Computed values

Calculations on BaMn2O4 (space group No. 57) with r2SCAN+rVV10 yield a modulus of rigidity of 55 GPa and a Young's modulus (Y) of 139 GPa. Calculations on Zn15OsO16 (space group No. 1) with r2SCAN yield a modulus of rigidity of 40 GPa and a Young's modulus (Y) of 109 GPa. With r2SCAN, we obtain for Ti3Re2Ag (space group P4/mmm) a modulus of rigidity of 63 GPa and a Young's modulus (Y) of 169 GPa. Calculations on MgCoGa2 (space group No. 63) with r2SCAN yield a modulus of rigidity of 37 GPa and a Young's modulus (Y) of 97 GPa. With r2SCAN+D4, we obtain for PrIrCl (space group No. 166) a modulus of rigidity of 20 GPa and a Young's modulus (Y) of 51 GPa. With r2SCAN, we obtain for Hf4NiGa (space group No. 124) a modulus of rigidity of 23 GPa and a Young's modulus (Y) of 66 GPa. Calculations on Ca2ZrO3 (space group No. 71) with r2SCAN yield a modulus of rigidity of 94 GPa and a Young's modulus (Y) of 233 GPa. With r2SCAN, we obtain for Sm2ZnGa3 (space group No. 69) a modulus of rigidity of 44 GPa and a Young's modulus (Y) of 111 GPa.